Calculated properties

SiMe3(OMe) adsorbed on bare Ru(0001), coverage 0.99 × 10¹⁴ cm⁻², molecular state by rev-vdW-DF2 => shortest bond length between an O atom of the adsorbate and an Ru atom of the surface 2.37 angstrom